DFT results

BiMgTaO6 (bismuth magnesium tantalum oxide) (P-42_1m)
functional: hybrid DFT (HSE06)
computed bandgap: 2.01 eV

Ni2As (nickel arsenide) (Cmc2_1)
functional: DFT (r2SCAN)
magnetization M: 0.00 μ_B/atom

Cs2SnS3 (cesium tin sulfide) (C2/c)
functional: DFT (r2SCAN)
magnetization M: 0.00 μ_B/atom

LaCrSi2 (lanthanum chromium silicide) (Cmcm)
functional: DFT (r2SCAN)
density: 5.19 g cm⁻³
E_compound − E_competing phases: -2 meV/atom
E_coh per atom: 4.79 eV per atom
density of states at the Fermi level: 0.37 per eV per atom

MgNi14In4SbN4 (P21/m), (001) surface, no spin
functional: DFT (r2SCAN)
surface energy: 0.88 J/m^2

Er4Mg3Si2 (erbium magnesium silicide) (P2/m), (001) slab
functional: DFT (r2SCAN)
surface energy: 1.01 J/m^2

GdYFeSc3O6(O2)3 (P1)
functional: hybrid DFT (HSE06)
computed bandgap: 3.72 eV

Sc4P3 (R-3m)
functional: DFT (r2SCAN)
mean atomic volume: 20.3 Å³ per atom

LiMn2Si2Te6 (R-3)
functional: DFT (r2SCAN)
density: 4.97 g cm⁻³
E_compound − E_competing phases: 3 meV/atom
E_coh per atom: 3.26 eV per atom
density of states at the Fermi level: 0.28 per eV per atom

NdNiSb2 (P4/nmm), (101) surface
functional: DFT (r2SCAN)
remark: on (101), C next to Nd, Ni and Sb, O to Nd
kinetic barrier to dissociative adsorption of CO gas with the r2SCAN meta-GGA: 0.25 eV
r2SCAN CO* dissociation barrier: 1.96 eV
DFT-r2SCAN transition-state energy for bond cleavage in CO: 0.25 eV

Hf5W3O19 (hafnium tungsten oxide) (P-1)
functional: DFT (r2SCAN)
bulk elastic modulus: 126 GPa

Ga2Ge2O7 (P2_1/c)
functional: r2SCANh
computed bandgap: 4.38 eV

RhAsSe (R3)
functional: r2SCAN+rVV10
formation energy from the elements: -0.67 eV per atom

CaHf(BO3)2(01-12) surface (R-3)
functional: DFT (r2SCAN)
surface energy: 0.81 J/m^2

intermetallic RhBe4Ga (F-43m)
functional: DFT (r2SCAN)
density: 6.08 g cm⁻³
E_compound − E_competing phases: -46 meV/atom
E_coh per atom: 4.34 eV per atom
density of states at the Fermi level: 0.09 per eV per atom

BeSiAs2 (Pmc2_1)
functional: hybrid DFT (HSE06)
magnetization M: 0.00 μ_B/atom